Simulation summary

DFT-PBE run on MnLiS2 in No. 166 (remark: not the ground state) finished: net magnetization = 1.0 μ_B/atom